[r2SCAN] YCrGe3 (P63/mmc): d ln M/d ln V = 1.51, bulk modulus = 85.4 GPa
[r2SCAN with spin–orbit coupling] NiSi3P4 (I-42m): VB spin splitting = 0.00 meV, conduction-band spin splitting = 2 meV, spin-splitting parameter α of the conduction band = 0.16 eV Å
[r2SCAN] Mg2CoNiGe2 (Ibam): ΔE_f = -0.28 eV per atom
[r2SCAN] YCuGa5 (P4/mmm): density of states at the Fermi level = 0.34 per eV per atom